Calculated properties

alpha-cristobalite SiO2 (101) surface carrying 4.9 × 10¹⁴ single silanols/cm², band of the Hf-O stretch of O bonded to C and Hf (mixed with the Hf-C stretch of CH3 bonded to Hf; one mode per cell) at the reacting site after the step O-H* + Hf(MeCp)2Me(OMe) → O-Hf(MeCp)Me(OMe)* + MeCpH, 1.6 nm² cell / GGA-PBEsol (remark: the product may have lower forms) / ⟨d⟩ of the stretching bonds: 1.957 Å
β-Si3N4(0001) with surface densities of 6.0 nm⁻² for NH2 and 6.0 nm⁻² for NH, band of the antisymmetric N-H stretch of hydrogen-bonded NH2 bonded to Ru and Si (one mode per cell) at the reacting site after the step Ru(dmbd)(CO)3 → Ru(dmbd)(CO)2* + CO (dmbd = 2,3-dimethylbutadiene), 1.5 nm² cell / r²SCAN+rVV10 (remark: the product may have lower forms) / ⟨d⟩ of the stretching bonds: 1.019 Å / Cartesian harmonic force constant k coupling the two atoms along their bond: 39.3 eV/Å²